Computed values

- Sb₂SiS₅ (space group #14): r2SCAN+rVV10 density 3.49 g/cm3, decomposition energy ΔEd (compound minus competing phases) 56 meV atom⁻¹, cohesive energy 3.65 eV per atom
- BaFeO2 (space group P3121): r2SCAN+U density 5.48 g/cm3, decomposition energy ΔEd (compound minus competing phases) 48 meV atom⁻¹
- MnNb₂O₃ (space group #123): SCAN density 6.76 g/cm3, D(EF) 0.19 per eV per atom
- YScMnNiIr (space group #13), without spin polarization: r2SCAN density 8.38 g/cm3, cohesive energy 4.95 eV per atom, D(EF) 1.099 per eV per atom
- Sn₂Sb (space group #166): r2SCAN+rVV10 density 5.90 g/cm3, decomposition energy ΔEd (compound minus competing phases) 30 meV atom⁻¹, cohesive energy 3.22 eV per atom, D(EF) 0.09 per eV per atom
- Al₂N (space group #141): r2SCAN density 2.68 g/cm3, decomposition energy ΔEd (compound minus competing phases) 347 meV atom⁻¹, cohesive energy 4.73 eV per atom, D(EF) 0.18 per eV per atom
- WMn₂Al₂Si₄ (space group #139): r2SCAN density 6.78 g/cm3, decomposition energy ΔEd (compound minus competing phases) 40 meV atom⁻¹, cohesive energy 4.75 eV per atom, D(EF) 0.13 per eV per atom
- L12 Ni₃Pd: r2SCAN density 9.99 g/cm3, decomposition energy ΔEd (compound minus competing phases) 44 meV atom⁻¹, cohesive energy 4.48 eV per atom, D(EF) 1.24 per eV per atom
- La2PdSiO6 (space group P-1): r2SCAN density 5.90 g/cm3, decomposition energy ΔEd (compound minus competing phases) 76 meV atom⁻¹, cohesive energy 6.29 eV per atom
- Y₇Co₅Ni₁₂ (space group #164): PBEsol density 7.90 g/cm3, decomposition energy ΔEd (compound minus competing phases) 33 meV atom⁻¹, D(EF) 1.01 per eV per atom
- Zr₂Zn₂Sn (space group #162): r2SCAN density 7.53 g/cm3, decomposition energy ΔEd (compound minus competing phases) 71 meV atom⁻¹, cohesive energy 3.93 eV per atom, D(EF) 0.49 per eV per atom
- Ca₂Al₅F₁₉ (space group #11): r2SCAN density 3.29 g/cm3, decomposition energy ΔEd (compound minus competing phases) 30 meV atom⁻¹, cohesive energy 5.42 eV per atom
- Co₅Pd₃ (space group #47): r2SCAN density 10.22 g/cm3, decomposition energy ΔEd (compound minus competing phases) 11 meV atom⁻¹, cohesive energy 4.49 eV per atom, D(EF) 0.78 per eV per atom
- Cu2IrO5 (space group Cmmm): r2SCAN density 6.52 g/cm3, decomposition energy ΔEd (compound minus competing phases) 100 meV atom⁻¹, cohesive energy 4.30 eV per atom, D(EF) 0.17 per eV per atom
- Mo₂OBr₂ (space group #12): r2SCAN+U+rVV10 density 5.28 g/cm3, decomposition energy ΔEd (compound minus competing phases) 347 meV atom⁻¹
- MnCuZnP₂ (space group #6): r2SCAN+rVV10 density 5.92 g/cm3, decomposition energy ΔEd (compound minus competing phases) 187 meV atom⁻¹, cohesive energy 3.45 eV per atom, D(EF) 0.28 per eV per atom
- MnPdGe2 (space group P31m): r2SCAN density 7.38 g/cm3, decomposition energy ΔEd (compound minus competing phases) 55 meV atom⁻¹, cohesive energy 4.02 eV per atom, D(EF) 0.31 per eV per atom
- SrGa₂GeN₄ (space group #121): r2SCAN density 5.76 g/cm3, decomposition energy ΔEd (compound minus competing phases) 205 meV atom⁻¹, cohesive energy 4.30 eV per atom
- TaPd₂Se₄ (space group #227): r2SCAN+rVV10 density 7.80 g/cm3, decomposition energy ΔEd (compound minus competing phases) 293 meV atom⁻¹, cohesive energy 4.37 eV per atom, D(EF) 0.46 per eV per atom
- PtGe₂O₆ (space group #136), without spin polarization: r2SCAN density 8.18 g/cm3, cohesive energy 4.81 eV per atom
- BaHfAg₄ (space group #51): r2SCAN density 8.41 g/cm3, decomposition energy ΔEd (compound minus competing phases) 26 meV atom⁻¹, cohesive energy 3.48 eV per atom, D(EF) 0.40 per eV per atom
- Sb₃S₄ (space group #164): r2SCAN+rVV10 density 4.72 g/cm3, decomposition energy ΔEd (compound minus competing phases) 77 meV atom⁻¹, cohesive energy 3.18 eV per atom, D(EF) 0.02 per eV per atom
- RaBa₄SrIn₄NOF₂₅ (space group #6): r2SCAN density 5.65 g/cm3, cohesive energy 4.65 eV per atom
- Y4FeTaO10 (space group Pm): r2SCAN+U density 5.96 g/cm3, decomposition energy ΔEd (compound minus competing phases) 44 meV atom⁻¹
- LiNb₂B₆ (space group #191): r2SCAN density 5.32 g/cm3, decomposition energy ΔEd (compound minus competing phases) -22 meV atom⁻¹, cohesive energy 6.38 eV per atom, D(EF) 0.22 per eV per atom
- Au₄ZnGa₇ (space group #215): r2SCAN density 9.84 g/cm3, decomposition energy ΔEd (compound minus competing phases) -3 meV atom⁻¹, cohesive energy 3.13 eV per atom, D(EF) 0.29 per eV per atom
- C14 Laves phase NbFe₂: r2SCAN+rVV10 density 8.34 g/cm3, decomposition energy ΔEd (compound minus competing phases) 1 meV atom⁻¹, cohesive energy 5.57 eV per atom, D(EF) 0.90 per eV per atom
- Li₄IrO₄ (space group #87): r2SCAN density 5.03 g/cm3, decomposition energy ΔEd (compound minus competing phases) 24 meV atom⁻¹, cohesive energy 4.44 eV per atom
- Co₃B₂ (space group #36): r2SCAN density 7.83 g/cm3, decomposition energy ΔEd (compound minus competing phases) 85 meV atom⁻¹, cohesive energy 5.46 eV per atom, D(EF) 0.41 per eV per atom
- AlV14N15 (space group R-3m): r2SCAN density 6.21 g/cm3, decomposition energy ΔEd (compound minus competing phases) 24 meV atom⁻¹, cohesive energy 6.04 eV per atom, D(EF) 0.09 per eV per atom
- Sr₄NiO₅ (space group #63): r2SCAN+U density 5.12 g/cm3, decomposition energy ΔEd (compound minus competing phases) 54 meV atom⁻¹
- Sr4CuO5 (space group Cmcm): r2SCAN density 5.10 g/cm3, decomposition energy ΔEd (compound minus competing phases) 29 meV atom⁻¹, cohesive energy 5.08 eV per atom